We ran r²SCAN on Pb2Pt2Al4CaSr (Amm2) and found that its average distance from Ca to its 16 nearest neighbors is 3.528 angstrom.